decomposition of surface-bound MoO$_2$Br$_2$ to surface-bound MoOBr$_2$ and O on Mo(321) with 5.4 coadsorbed Si atoms per nm², 1.11 nm² cell by r²SCAN+rVV10//rev-vdW-DF2 (remark: the same calculation in rev-vdW-DF2 missed its lab check on clean surfaces' barriers; it may split as it lands) → intrinsic activation energy of the surface step, from the adsorbed reactant 0.43 eV
freestanding (001)-oriented monoclinic HfO$_2$ (P21/c) thin film with a thickness of 6 cation layers, 2×1 cell, bare, doped with 2 Sc for Hf and 1 O vacancy per 53 Å² cell, dopants in the outermost cation layer by one-shot HSE06 on r²SCAN+rVV10 orbitals and geometries (remark: not checked against measurements) → solution energy of Sc taking up bixbyite Sc$_2$O$_3$ and giving off monoclinic HfO$_2$ -0.102 eV per Sc
Be-substituted BP (F-43m, B-site dopant fraction 3.12%, dopant concentration 1.3×10²¹ cm⁻³), periodic array of neutral dopants, at the undoped r2SCAN lattice, no spin-orbit coupling by TASK on r²SCAN geometries (remark: not checked against measurements) → Fermi velocity relative to that of the undoped band, corrected for supercell zone folding 0.98, Bloch spectral weight of the unfolded band at the Fermi level E$_F$ 91 %, fraction of the band's weight on beryllium at the Fermi surface 3.2 %, projection of the pristine host band onto the atom the dopant replaces, at the Fermi surface 1.3 %
N_O in amorphous In-Ga-Zn-O (In:Ga:Zn = 2:3:1) by hybrid DFT (HSE06) (remark: a learned potential made the glass; not checked against measurements, and a related check on crystals missed; a single hole may be bound too weakly) → site-to-site standard deviation of the effective correlation energy U 0.71 eV
ZrN (Fm-3m), in shear on (111) along [-1-12], other stresses relaxed by DFT (r2SCAN) → stored elastic energy under 1.4% shear deformation 1.3 meV/atom, stored elastic energy under 3.5% shear deformation 7.8 meV/atom, stored elastic energy under 7% shear deformation 31.1 meV/atom, stored elastic energy under 10.5% shear deformation 69.5 meV/atom, stored elastic energy under 14% shear deformation 120.9 meV/atom, stored elastic energy under 17.5% shear deformation 182.1 meV/atom
bixbyite In$_2$O$_3$, substitutional N impurity at the O site paired with a substitutional Al impurity at the In site, charge 0, spin 1/2, on the In site with 6 O at a mean 2.18 Å, about C1 symmetry, nucleus: O with 1 Al at 2.01 Å and 3 In at 2.21 to 2.26 Å, 2.68 Å from the atom with the most spin by hybrid DFT (HSE06) → spin-up minus spin-down p occupation in the atom's PAW sphere 0.057 electrons
cubic Y2O3 (Ia-3), Al on Y's site next to Hf on Y's site, charge 0, C1 symmetry, local vibrational mode: the highest of 2 found about its light atoms, mainly a stretch of O-Al by PBEsol at r²SCAN's lattice (remark: its lab check passed, but had no case like this) → harmonic wavenumber 656 cm⁻¹
the aqueous cleavage of the Si-O bond of Si(SiH3)3-OH (a cluster model of silicon) by acid hydrolysis with H3O⁺, 3 further explicit waters, etchant at 1 mol/L, associative path by ωB97M-V/SMD//B3LYP-D4 (remark: this method missed its lab check; no saddle was found, so a constrained structure stands in for it; in ωB97M-V/SMD it lies below a neighboring minimum, so is no barrier from that side; probably too high, as the hydronium must stay beside the bond) → Gibbs free energy of the first transition state (Si-O bond formation) relative to the separated reactants at 25 °C 68.7 kJ mol⁻¹
amorphous phase of In-Ga-Zn-O with 1:2:1 cation stoichiometry, O atom (neighbours Ga at 1.85 Å (which has 4 O), Zn at 1.96 Å (4 O), In at 2.21 Å (6 O)), defect-free, quenched sample 7, 1 eV broadening, energy scale calibrated to ZnO's measured peak by r²SCAN with a full core hole (remark: such values missed their lab check; a learned potential made the glass) → O K-edge absorption threshold (taken at a cross-section of 0.25 Mb) 532.20 eV, center of gravity of the O K-edge absorption from 528 to 548 eV 538.14 eV, O K-edge XAS peak position (1st of 2 peaks) 534.5 eV, O K-edge NEXAFS peak energy (2nd peak out of 2) 536.9 eV
reaction Al(CH3CH(CH2)CH3)3* → Al(CH3CH(CH2)CH3)2* + CH3CH(CH2)CH3* on Al/Ni-terminated NiAl(110) precovered with 1.8 CH3CH(CH2)CH3 per nm², 1.64 nm² cell by optB88-vdW//rev-vdW-DF2 (remark: the same calculation in rev-vdW-DF2 missed its lab check on clean surfaces' barriers; the clean surface's value is doubtful) → change in transition-state energy from the clean surface, with both energies relative to the gas -0.23 eV
Cu (Fm$\bar{3}$m), platinum atoms randomly occupying copper lattice sites, 12.0 per 100 lattice sites by LDA on PBEsol geometries → electronic density of states at the Fermi energy, N(E$_F$) 0.31 states/(eV atom)
amorphous InGaZnO$_4$ (a-InGaZnO$_4$), O atom (bonded to 1 In and 2 Ga; 2.75 Å from the defect) at an O vacancy (charge +2; the missing O was bonded to 1 In, 1 Ga and 2 Zn; nearest metals Zn at 1.9 Å, Ga at 2.0 Å, Zn at 2.4 Å, In at 2.5 Å and Ga at 3.2 Å) by DFT (r2SCAN) (remark: such values missed their lab check; a learned potential made the glass) → ¹⁷O quadrupole coupling C_Q (eQV_zz/h) 5.41 MHz, η (EFG) 0.15
HfZrO$_4$ (Pc), N in an interstitial position, net spin 0 μB at charge +3 and 1 μB at charge +2, in a metastable form at charge +2 by DFT (r2SCAN) (remark: the carrier changes its orbital on the way; one vibration describes it poorly; the host also self-traps holes; such barriers missed their lab check, and real ones can be far lower) → E$_b$,p (classical, CC diagram, q = +2 before capture) 0.37 eV
tetragonal rutile SnO$_2$, substitutional Pt impurity at the Sn site, in its lowest form at each charge by hybrid DFT (HSE06) (remark: not checked against measurements) → (0/+1) charge transition level above the VBM 0.82 eV, pressure derivative of the (+1/0) level position above the valence-band maximum 7 meV/GPa, pressure coefficient of the (+1/0) transition level relative to the conduction band, as depth below the CBM 48 meV/GPa
gaseous Sn(tBu)(NMe2)3, name: (tert-butyl)tris(dimethylamido)tin by G0W0@ωB97X-D3(BJ)//ωB97X-D3(BJ) (remark: not checked against measurements) → negative of the energy of occupied level 14 relative to vacuum, counted from the highest, degenerate levels grouped 15.7 eV, negative of the energy of occupied level 15 relative to vacuum, counted from the highest, degenerate levels grouped 16.9 eV, negative of the energy of occupied level 16 relative to vacuum, counted from the highest, degenerate levels grouped 18.2 eV, negative of the energy of occupied level 17 relative to vacuum, counted from the highest, degenerate levels grouped 19.6 eV, negative of the energy of occupied level 18 relative to vacuum, counted from the highest, degenerate levels grouped 20.1 eV, negative of the energy of occupied level 19 relative to vacuum, counted from the highest, degenerate levels grouped 22.5 eV
the aqueous conversion of [ReO3(C2H4NO2)(H2O)] (distorted octahedral, singlet, ligand bound by 1 amine N and 1 carboxyl O) to [ReO3(C2H4NO2)] (trigonal bipyramidal, singlet, ligand bound by 1 amine N and 1 carboxyl O), balanced by liquid water; ligand, in any protonation state: glycinate by PBE0-D3(BJ)/SMD//B3LYP-D4 with no outer waters (remark: not checked against measurements) → standard-state Gibbs free energy change (25 °C) 8.8 kJ mol⁻¹